Computed values

Q: What does r²SCAN give for a V_O–H complex near the m-HfO2(001)/a-SiO2 interface (0.7 Å into the monoclinic HfO2 from interface 1) (remark: one site in one model; the passivant doesn't stay bonded at the defect; includes a wider rearrangement of the stack; its depth differs with its charge; the same calculation in HSE06 missed its lab check)?
A: The (+3/+1) charge transition level above the VBM of monoclinic HfO2 is 2.45 eV.